Computed values

r²SCAN predicts that Hf<sub>5</sub>Pd<sub>3</sub> (P6<sub>3</sub>/mcm, No. 193) has a heat of formation of -0.44 eV per atom.

r²SCAN predicts that CsCu<sub>6</sub>O<sub>8</sub> (Immm, No. 71) has a modulus of rigidity (G) of 13 GPa and an elastic modulus of 33 GPa.